1. ordered CdTe₀.₅Se₀.₅ [P-4m2]: PBEsol volume 31.2 Å³ per atom
2. L1₁-ordered PtCu: PBE volume 14.0 Å³ per atom
3. Fe₂Co₄Ni [C2/m]: PBEsol volume 10.7 Å³ per atom
4. GaAl₂Sb₃ [P3m1]: PET-OMAD-S (machine-learned potential) volume 28.9 Å³ per atom